Calculated properties

At the DFT-HSE06 level, RhPd3 [Pmmn] shows an electronic DOS in a window of about ±0.2 eV centered on the Fermi energy of 0.492 states/eV per atom, a spin polarization around the Fermi energy of -69.47 % and a max. atomic spin moment m_s of 1.678 μ_B.

At the TM level, SrO2 [Pa-3] shows a calculated E_gap of 3.12 eV.